Simulation summary

According to r²SCAN, a neutral Ta vacancy (site 2 of 3) in Ta3WMo8 in P1 (24-atom cell) (remark: doubtful: the result may have an error that comes from the set-up or the analysis) has an average outward movement of the atoms coordinating the defect site of -0.035 Å.

At the r²SCAN level, aluminium orthovanadate (AlVO4) in No. 227 shows an electron effective mass of 2.87 m_0.

According to r²SCAN+D3(BJ), Pt3TeSe4S in Cm has a crystallographic density Dx of 9.137 g/cm³, a mean NN distance of 2.492 Å, an a of 12.34 Å, a cell parameter along the b axis of 3.752 Å, a c of 8.412 Å and a lattice parameter β (conventional cell) of 98.13 degrees.

At the r²SCAN level, the neutral Ga_{In} defect in famatinite-type In0.25Ga0.75N (32-atom supercell) shows an average outward movement of the atoms coordinating the defect site of -0.145 Å and a maximum change in position of a host atom of 0.147 Å.

At the HSE06 level, the Hf_{Y} defect (13-fold site) in AuRh3Y4 in No. 123 (on 1 of 16 sublattice sites) (remark: doubtful: it includes the strain energy of another functional's geometry) shows an energy of substitution of 0.44 eV.

According to mBEEF, the Ga_{Si} defect in trivanadium silicide (V3Si) in No. 5 (on 1 of 8 sublattice sites) has an average DOS within approximately ±0.4 eV of the Fermi level of 0.885 states/eV per atom.

At the PBEsol level, Al3PdSc3Si2 (10-10) in No. 189 (t_film = 11.4 Å) shows a surface energy of 1.54 J m⁻².

According to rev-vdW-DF2, AgHf (001) in No. 129 (t_film = 19.6 Å) has a surface energy of 2.90 J m⁻².